As vacancy near the interface of Al2O3 on As-terminated In0.5Ga0.5As(001), site 9.7 Å inside In0.5Ga0.5As from interface 1, where the upper (001) face of In0.5Ga0.5As, terminated by As, meets Al2O3, with 2 Ga and 2 In nearest neighbours / TASK (remark: one site in one model; one charge is only metastable; the defect moves or rebonds away from this site; not converged with the cell's size; the same calculation in HSE06 missed its lab check) / ε(-1/-3) − E_VBM, In0.5Ga0.5As 0.96 eV / ε(-2/-3) − E_VBM, In0.5Ga0.5As 0.84 eV